Computed values

W on Mo's site beside a vacancy of S in free-standing monolayer 2H-MoS2 | r²SCAN+rVV10 (remark: a lower bound, as the guest's own compounds aren't counted; not checked against measurements) | neutral defect formation energy (Mo-rich, W from bcc W): 1.80 eV | neutral defect formation energy (S-rich, W from bcc W): 0.42 eV
W on Se's site in free-standing monolayer 2H-WSe2 | r²SCAN+rVV10 (remark: not checked against measurements) | formation energy when neutral (from bcc W and solid Se): 6.47 eV | energy of formation when neutral, tungsten-rich environment: 5.66 eV | energy of formation when neutral, selenium-rich environment: 8.09 eV
V atom substituting for W in a free-standing 2H-WS2 monolayer at +2% biaxial strain | rev-vdW-DF2 (remark: not checked against measurements) | neutral formation energy from bcc V and bcc W: -0.05 eV
Se-site O in free-standing 2H-MoSe2 single layer | rev-vdW-DF2 (remark: a lower bound, as the guest's own compounds aren't counted; not checked against measurements) | neutral defect formation energy (Mo-rich, O from O2 gas): -2.57 eV | neutral defect formation energy (Se-rich, O from O2 gas): -1.64 eV
Te-site I in free-standing 2H-MoTe2 single layer | r²SCAN+rVV10 (remark: a lower bound, as the guest's own compounds aren't counted; not checked against measurements) | E_f(q = 0), Mo-rich, μ_I = μ(solid I): 0.84 eV | E_f(q = 0), Te-rich, μ_I = μ(solid I): 1.17 eV
Sb on Sn's site beside a vacancy of S in free-standing monolayer 1T-SnS2 | DFT-HSE06 (remark: not checked against measurements) | formation energy when neutral (from solid Sb, α-Sn and α-S): 2.38 eV
phosphorus on the nitrogen site in freestanding monolayer h-BN | r²SCAN+rVV10 (remark: depends on the cell's size; a lower bound, as the guest's own compounds aren't counted; not checked against measurements) | E_form (neutral), B-rich, P from black P: 1.48 eV | E_form (neutral), N-rich, P from black P: 4.17 eV